Simulation summary

hexagonal-diamond Ge (+1% uniaxial strain parallel to [11-20]) was studied in GFN1-xTB (tight binding), where its lowest q = 0 optical phonon frequency ν_opt (minus sign if imaginary) equals 49.12 cm-1.
Pd2Na in P6_3/mmc, #194 was studied in PBE, where its DOS near EF (about ±0.4 eV) equals 0.631 states/eV per atom.